When LiFe(HPO3)2 (space group I-42d) is calculated with r²SCAN+U, the distance to the next valence band of its spin is 0.00 eV. When C12H24MnN10O10 (space group P-1) is calculated with HSE06 hybrid DFT, the theoretical band gap is 3.82 eV.